hybrid DFT (HSE06) gives Ag on Zn's site next to Na on Zn's site in wurtzite ZnO (space group P63mc) (charge -1, spin 1/2, about Cs symmetry, nucleus: Zn with 4 O at 1.92 to 1.98 Å, 3.11 Å from the atom with the most spin, mean of 2 alike) (remark: sensitive to the k-mesh) a ⁶⁷Zn quadrupolar coupling constant CQ of -11.1 MHz, a quadrupolar asymmetry parameter ηQ of 0.44, an atomic spin population (Voronoi partitioning) of 0.003 electrons, a s-projected spin magnetization within the atom's PAW sphere of -0.001 electrons, an atomic p spin population ρp (PAW sphere) of -0.001 electrons and a d-orbital spin population in the atom's PAW sphere of 0.003 electrons.